| crystal | symmetry | case | method | surface energy [J/m²] |
|---|---|---|---|---|
| cubic TiNiZn2(210) | F-43m | nonmagnetic calculation | r²SCAN | 1.9 |
| triclinic Ca4TiN4(1-12) | P-1 | - | r²SCAN | 1.2 |